{"compound": "Cs2SiTe2S", "space_group": "C2/m", "method": "r2SCAN+rVV10 shifted to the HSE06 gap", "long-wavelength refractive index": 2.08, "clamped-ion dielectric permittivity ε(∞)": 4.34, "refractive index n (λ = 589 nm)": 2.20, "birefringence in the long-wavelength limit": 0.234, "birefringence value (Δn) at λ = 589 nm": 0.321, "Abbe number Vd": 12}
{"compound": "Ca5Al2Si2N8", "space_group": "Pbcn", "method": "HSE06", "computed minimum direct band gap [eV]": 4.01, "computed band gap including spin-orbit coupling [eV]": 4.01}
{"compound": "Hg5Se4S", "space_group": "R3m, #160", "method": "r2SCAN+rVV10", "N(EF) [per eV per atom]": 0.008}
{"compound": "Sr3Pt3Sn intermetallic", "space_group": "Cmcm, #63", "method": "r2SCAN", "imaginary part of the interband dielectric function at 3 eV": 8.1, "imaginary part of the interband dielectric function at 5 eV": 5.0}